First-principles data

According to r2SCAN, a dilute Si solute in Co4Ir3 [Immm] has an E_sol(Si) of -1.16 eV, a silicon solution energy E_sol at saturation of 0.54 eV and a Si-induced volume change per dopant atom of 0.2 Å³.

At the r2SCAN level, a dilute solid solution of silicon in Ti₃B₄ [Immm, orthorhombic] shows an E_sol(Si) of -0.32 eV, a silicon solution energy E_sol at saturation of 1.44 eV and a Si-induced volume change per dopant atom of 8.3 Å³.

At the r2SCAN level, a dilute solid solution of silicon in MoRu₃ [P6̄m2, hexagonal] shows an E_sol(Si) of -1.12 eV, a silicon solution energy E_sol at saturation of 0.31 eV and a Si-induced volume change per dopant atom of -3.0 Å³.